The (001) facet of Ta<sub>2</sub>NbSi<sub>6</sub> (C222, orthorhombic) (6.6 Å film) was studied in DFT-PBEsol (remark: doubtful: it includes the strain energy of another functional's geometry), where its surface energy equals 2.7 J/m2.
Within DFT-PBEsol, Zn substituting for Ga (site 3 of 4) in InGa4Sb5 (Cm) (1 in 12) is found to have a lattice parameter a of 7.578 Å, a cell length b of 4.379 Å, a c-axis lattice parameter of 18.02 Å, an average distance from the dopant site to its 4 nearest neighbors of 2.617 Å and a relative change in mean atomic volume of -0.901 %.
Within DFT (r2SCAN), a sheet of Ga<sub>3</sub>Te<sub>2</sub>Se is found to have a calculated band-gap energy of 1.9 eV.
A sheet of ordered InSe<sub>0.5</sub>S<sub>0.5</sub> (Cm, monoclinic) (1 layer) was studied in r2SCAN+D3(BJ) (remark: doubtful), where its electron affinity χ equals 3.6 eV.
ordered InSb<sub>0.1</sub>P<sub>0.3</sub>As<sub>0.6</sub> (P1, triclinic) was studied in DFT-PBEsol, where its mean interatomic distance between antimony and its 4 nearest neighbouring atoms equals 2.774 Å.
Within DFT-PBEsol, the neutral Si vacancy (site 1 of 2) in TaTi<sub>3</sub>Si<sub>4</sub> (Pmmm, orthorhombic) (32-atom cell) is found to have a mean radial displacement of the defect's first coordination shell (positive outward) of -0.029 Å and a displacement d<sub>max</sub> of the most displaced host atom of 0.116 Å.
The (010) facet of SrCaPt<sub>2</sub>Cd (Imm2, orthorhombic) (8.8 Å film) was studied in DFT-PBEsol, where its density of states within about 0.2 eV of the Fermi energy equals 0.476 states/eV per atom.
Within DFT (r2SCAN), the neutral O vacancy (site 3 of 4) in LuScSi<sub>2</sub>O<sub>7</sub> (C2, monoclinic) (33-atom cell) is found to have a calculated largest energy gap near the Fermi level of 4.233 eV and a calculated HOMO-LUMO gap of 4.233 eV.
CdZnS2 (P3m1) was studied in PBEsol+D3(BJ), where its enthalpy of formation equals -0.7 eV/atom.
Li<sub>4</sub>CaPbTa<sub>4</sub>O<sub>14</sub> (Cmmm, orthorhombic) was studied in DFT-PBEsol, where its mean interatomic distance between calcium and its 12 nearest neighbouring atoms equals 2.738 Å.
Within DFT (LDA), the neutral C vacancy (site 1 of 4) in ordered Ge<sub>0.5</sub>Si<sub>2</sub>Sn<sub>0.5</sub>C<sub>2</sub> (P3m1, trigonal) (30-atom cell, from the pure elements) (remark: doubtful: it includes the strain energy of another functional's geometry) is found to have a formation energy E<sub>f</sub> of -1.6 eV.
The (11-20) facet of Sn<sub>2</sub>CSi (P3m1, trigonal) (5.9 Å film) was studied in SevenNet-l3i5 (machine-learned potential), where its surface energy equals 0.7 J/m2.
A sheet of ZrTiP2Cl2 was studied in r2SCAN+D3(BJ) (remark: doubtful), where its IP equals 6.8 eV.
Neutral antisite Se on the Sn sublattice (site 3 of 4) in ordered SnSSe<sub>0.5</sub>Te<sub>0.5</sub> (P1, triclinic) (24-atom cell, from the pure elements) was studied in vdW-DF2 (remark: doubtful: it includes the strain energy of another functional's geometry), where its formation energy E<sub>f</sub> equals 1.3 eV.
Within DFT-PBEsol, a Sb-for-Ge substitution (next to 4 Si) in SnSi<sub>2</sub>Ge<sub>3</sub> (P3m1, trigonal) (1 in 12) (remark: doubtful: it includes the strain energy of another functional's geometry) is found to have a ΔE<sub>sub</sub> of 0.7 eV.
Within DFT-PBE, the (110) facet of ZrSSe (Imma, orthorhombic) (8.0 Å film) is found to have an IP of 5.6 eV.